Calculated properties

crystal  system  theory  remark  Frenkel-Kontorova shear soliton energy [eV/nm]  formation energy of a tensile domain wall within the FK model [eV/nm]  domain wall (DW) width (tensile type, Frenkel-Kontorova estimate) [nm]
a bilayer of GaSe-type Ga2SSe (Se-Ga-Ga-S from the bottom) on GaSe-type Ga2SSe (S-Ga-Ga-Se from the bottom) sliding from AbbA BccB to AbbA CaaC stacking  sites lettered from the bottom, anions in capitals  r2SCAN+rVV10  not checked against measurements  0.659  1.074  7.68
AbbA BccB → AbbA CaaC sliding of GaSe-type In2SSe (Se-In-In-S from the bottom) on GaSe-type In2SSe (S-In-In-Se from the bottom)  stacking order: bottom → top, anions: uppercase  rev-vdW-DF2  not checked against measurements; sensitive to the choice of valence shells  0.613  1.018  5.87
an antiparallel bilayer of MgCl2 sliding from AbC AcB to AbC BaC stacking  sites lettered from the bottom, anions in capitals  optB86b-vdW  not checked against measurements  0.414  0.667  5.74
a parallel bilayer of MoSi2N4 sliding from AbBcBbA BcCaCcB to AbBcBbA CaAbAaC stacking  at +4% biaxial strain, sites lettered from the bottom, anions in capitals  r2SCAN+rVV10  not checked against measurements  1.775  2.834  9.79
bilayer of BiTeCl (Cl-Bi-Te from the bottom) on BiTeCl (Te-Bi-Cl from the bottom) sliding from AbC AcB to AbC BaC stacking  stacking order: bottom → top, anions: uppercase  optB86b-vdW  not checked against measurements; sensitive to the choice of valence shells  0.562  0.920  4.22
α-In2Se3-prototype Al2Te3 bilayer (top layer fourfold side down, bottom layer fourfold side up) sliding from AcBbA BcCaB to AcBbA CaAbC  stacking order: bottom → top, anions: uppercase  rev-vdW-DF2  not checked against measurements; sensitive to the choice of valence shells  0.698  1.219  7.06
a bilayer of WSSe (Se-W-S from the bottom) on WSSe (S-W-Se from the bottom) sliding from AbA BcB to AbA CaC stacking  at -2% biaxial strain, sites lettered from the bottom, anions in capitals  r2SCAN+rVV10  not checked against measurements  0.914  1.444  8.14